First-principles data

| Formula | Case | Method | Remark | Result |
|---|---|---|---|---|
| titanium-doped Hf0.5Zr0.5O2 in the polar Pca2_1 phase, Ti on 12.5% of cation sites | (001) thin film, in-plane biaxial strain 0%, one Hf14Zr14Ti4O64 quasirandom supercell, homogeneous ferroelectric switching along the Pbcm path in which O²⁻ penetrates the cation planes | r²SCAN+rVV10 | - | volume per cation site at the transition state 32.27 Å³; calculated VBM–CBM gap (at the transition state) 3.43 eV |
| Ti-substituted rutile GeO2 (P42/mnm) ([Ti] = 7.5×10²⁰ cm⁻³, 2.08% of Ge sites) | periodic charge-neutral doping, pristine r2SCAN lattice constants, SOC not included | TASK on r²SCAN geometries | not checked against measurements; other states lie between the host-like edges | energy separation of filled and empty bands in the doped crystal at the calculated k-points 3.126 eV |
| CH3C(CH2)NH2 surface species on a NiAl(100) slab with aluminum termination | - | optB88-vdW//rev-vdW-DF2 | the same calculation in rev-vdW-DF2 missed its lab check | ΔE_ads (negative for stable adsorption) -2.64 eV; E_form (ref. CH4(g), NH3(g), H2(g)) 0.57 eV |
| amorphous In-Ga-Zn oxide (In:Ga:Zn = 2:1:3) | Zn atom (bonded to 5 O; 3.38 Å from the defect) at an O vacancy holding one H (charge +1; as H on metal; the missing O was bonded to 1 In and 2 Zn; nearest metals Zn at 1.8 Å, In at 2.0 Å, Zn at 2.6 Å, Zn at 3.4 Å and Zn at 3.4 Å) | LAK on r²SCAN geometries | such values missed their lab check; a learned potential made the glass | nuclear quadrupole coupling constant C_Q of ⁶⁷Zn 7.3 MHz |
| the reaction SiH3N(CH3)2* → SiH2N(CH3)2* + H* on Si-terminated tetragonal WSi2(112) precovered with 18.5 W per nm² | 1.24 nm² cell | r²SCAN+rVV10//rev-vdW-DF2 | the same calculation in rev-vdW-DF2 missed its lab check on clean surfaces' barriers; the saddle has no imaginary mode on a rigid slab; the layer is metastable | transition-state level on the energy profile, with the gas-phase reactant as zero -4.28 eV |
| amorphous InGaZnO4 of low density (5.24 g/cm³) | O atom (bonded to 4 In; 2.84 Å from the defect) at an O vacancy with one H 2.5 Å away (charge -1; as H on metal; the missing O was bonded to 1 In and 2 Zn; the metals nearest to the vacant site are Zn at 1.2 Å, In at 1.9 Å, Zn at 2.8 Å, Ga at 3.1 Å and Ga at 3.4 Å) | DFT (r2SCAN) | such values missed their lab check; a learned potential made the glass; metals trap two of the electrons, and in HSE06 such forms are almost never as stable as charge +1 | ¹⁷O NMR quadrupolar coupling parameter C_Q 2.29 MHz; quadrupolar asymmetry parameter ηQ 0.29 |
| wurtzite-phase Al0.86Sc0.14N (0001) layer between two grounded N-terminated WN (0001) contacts | thickness 8 cation layers, zigzag-chain ordering of the minority cation, WN in the NiAs structure strained to the film's in-plane lattice, single domain, abrupt interfaces | HSE06 band edges on the r²SCAN+rVV10 line-up | this method missed its lab check; an electrode reconstructed | electron SBH at the interface on the tail side of the polarization vector 3.34 eV; electron SBH at the interface on the head side of the polarization vector 3.67 eV; hole barrier Φh at the interface with negative bound polarization charge 1.52 eV; hole Schottky barrier height with polarization pointing toward the interface 1.19 eV |
| near-interface B_Si in the SiO2/Si(001) system | 0.6 Å from interface 1 on the Si side | hybrid DFT (HSE06) | one site in one model; one charge is only metastable; this method missed its lab check | E(+1/0) − EV, with EV of Si -0.40 eV |